According to PBEsol, the band of the N-N stretch of NH bonded to Hf and N (mixed with the symmetric N-C stretch of CH3 bonded to N; rock of CH3 bonded to N; one mode per cell) at the reacting site after the step O-HfCl3* + Me2NNH2 → O-HfCl2(NHNMe2)* + HCl (earlier: HfCl4 binds at O-H and loses Cl as HCl) on α-cristobalite SiO2(101) with 4.9 single silanols per nm² (1.6 nm² cell) (remark: not checked against measurements; the product may have lower forms) has an absolute IR intensity A per cell (E-field perpendicular to the surface) of 180 km/mol.
According to r2SCAN+rVV10, the band of the Si-H stretch of SiH bonded to three Si (4 modes per cell) at the reacting site after the step Si-H* + Ru(EtCp)(dmpd) → Si-Ru(EtCp)* + Hdmpd (dmpd = 2,4-dimethylpentadienyl) on H-passivated Si(100)-2×1 surface made up of H–Si–Si–H dimers (computational cell 1.2 nm² in area) (remark: not checked against measurements; the product may have lower forms) has an absolute IR intensity A per cell (E-field perpendicular to the surface) of 44 km/mol.
According to PBEsol, the band of the bend of OH bonded to Ga and In (one mode per cell) at the reacting site before the step O-H* + SiH3(NiPr2) → O-SiH3* + HNiPr2 on a-InGaZnO4 with 6.9 surface OH sites per nm² (computational cell 1.2 nm² in area) (remark: not checked against measurements; one small patch, and a learned potential made the glass; rough, from few k-points) has an IR intensity per cell summed over both in-plane directions of 140 km/mol.
According to rev-vdW-DF2, the band of the C-H stretch of CH3 bonded to three Mo (one mode per cell) at the reacting site after the step GaMe3 → GaMe2* + Me* on pristine Mo(110) (computational cell 1.1 nm² in area) (remark: not checked against measurements; the product may have lower forms) has an absolute IR intensity A per cell (E-field perpendicular to the surface) of 0.1 km/mol.
At the PBEsol level, the band of the rock of CH3 bonded to N (mixed with the antisymmetric N-C stretch of CH3 bonded to N; the 3rd highest in wavenumber of 3 such; 6 modes per cell) at the reacting site after the step N-H* + Hf(NMe2)4 → N-Hf(NMe2)3* + HNMe2 on β-Si3N4(10-10) surface terminated with 4.5 NH2 and 4.5 NH per nm² (computational cell 1.3 nm² in area) (remark: not checked against measurements; the product may have lower forms; rough, from few k-points) shows an IR intensity per cell summed over both in-plane directions of 22 km/mol.